When scission of surface-bound CHC into surface-bound CH and a carbon adatom on the Ni/Si termination of NiSi(111) is calculated with optB88-vdW//rev-vdW-DF2 (remark: not checked against measurements; the surface itself rearranges), the reaction energy with each species adsorbed separately is -0.10 eV.
When the bond scission of adsorbed HCOOH that gives HCOO* and H* on rhodium (111) is calculated with RPBE//rev-vdW-DF2 (remark: not checked against measurements), the reaction energy with each species adsorbed separately is -0.42 eV.